Calculated properties

[a fit to the RPA's screening (on r²SCAN's bands)] Na8P2Se (Immm): range-separation parameter μ = 1.04 Å⁻¹
[a fit to the RPA's screening (on r²SCAN's bands)] CaCl2 (P-62m): range-separation parameter μ = 1.35 Å⁻¹
[a fit to the RPA's screening (on r²SCAN's bands)] RbCaCl3 (R-3c): range-separation parameter μ = 1.27 Å⁻¹
[a fit to the RPA's screening (on r²SCAN's bands)] KTl3Cl4 (Pm-3m): range-separation parameter μ = 1.16 Å⁻¹
[a fit to the RPA's screening (on r²SCAN's bands)] Ca3Ga2P4 (Pnnm): range-separation parameter μ = 1.23 Å⁻¹
[a fit to the RPA's screening (on r²SCAN's bands)] (NH4)2(Br3)Br (P2221): range-separation parameter μ = 1.15 Å⁻¹
[a fit to the RPA's screening (on r²SCAN's bands)] Pb3Zn3WO6(PO4)2 (P321): range-separation parameter μ = 1.33 Å⁻¹
[a fit to the RPA's screening (on r²SCAN's bands)] CaHfF6 (Fm-3m): range-separation parameter μ = 1.33 Å⁻¹
[a fit to the RPA's screening (on r²SCAN's bands)] Ca3PN (Pnma): range-separation parameter μ = 1.25 Å⁻¹
[a fit to the RPA's screening (on r²SCAN's bands)] Rb2NaBiBr6 (Fm-3m): range-separation parameter μ = 1.13 Å⁻¹
[a fit to the RPA's screening (on r²SCAN's bands)] lacroixite (NaAl(PO4)F): range-separation parameter μ = 1.47 Å⁻¹
[a fit to the RPA's screening (on r²SCAN's bands)] Cs2RbAlBr6 (Fm-3m): range-separation parameter μ = 1.18 Å⁻¹
[a fit to the RPA's screening (on r²SCAN's bands)] Mg3GeSe4 (I4/mmm): range-separation parameter μ = 1.19 Å⁻¹
[a fit to the RPA's screening (on r²SCAN's bands)] Rb2BaCaBr6 (Fm-3m): range-separation parameter μ = 1.14 Å⁻¹
[a fit to the RPA's screening (on r²SCAN's bands)] Li2SrCaH6 (R32): range-separation parameter μ = 1.25 Å⁻¹
[a fit to the RPA's screening (on r²SCAN's bands)] Cs2CuSb (Cmcm): range-separation parameter μ = 1.10 Å⁻¹
[a fit to the RPA's screening (on r²SCAN's bands)] Ge2SeS (R3m): range-separation parameter μ = 1.25 Å⁻¹
[a fit to the RPA's screening (on r²SCAN's bands)] Rb2SbBrCl4 (Cm): range-separation parameter μ = 1.22 Å⁻¹
[a fit to the RPA's screening (on r²SCAN's bands)] Ag2MgGeS4 (I-42m): range-separation parameter μ = 1.24 Å⁻¹
[a fit to the RPA's screening (on r²SCAN's bands)] KBr (Pm-3m): range-separation parameter μ = 1.25 Å⁻¹
[a fit to the RPA's screening (on r²SCAN's bands)] Ca2(CN2)Te (P2/m): range-separation parameter μ = 1.26 Å⁻¹
[a fit to the RPA's screening (on r²SCAN's bands)] La2SnS5 (Pbam): range-separation parameter μ = 1.30 Å⁻¹
[a fit to the RPA's screening (on r²SCAN's bands)] Li2CdGeSe4 (I-42m): range-separation parameter μ = 1.16 Å⁻¹
[a fit to the RPA's screening (on r²SCAN's bands)] MgH(BH4) (I-4): range-separation parameter μ = 1.16 Å⁻¹